{"compound": "Ag2GeHgSTe3(110) surface", "space_group": "Cm, #8", "method": "r2SCAN+rVV10", "γ_surf [J m-2]": 0.4}
{"compound": "AgCdGaTe3", "space_group": "Cm, #8", "method": "Boltzmann equation in the hybrid HSE06", "relative weight of the Wigner coherence term in κ_lat at room temperature (BTE with the HSE06 hybrid functional) [%]": 3.00, "κL,max/κL,min at room temperature (HSE06, BTE)": 1.15, "smallest principal value of the HSE06 BTE lattice thermal conductivity tensor at room temperature [W m-1 K-1]": 2.13, "mode-averaged relative phonon linewidth ⟨Γ/ω⟩ (HSE06 + BTE, 300 K) [%]": 2.90, "Tr(κph)/3 at room temperature at the HSE06 level [W m-1 K-1]": 2.3}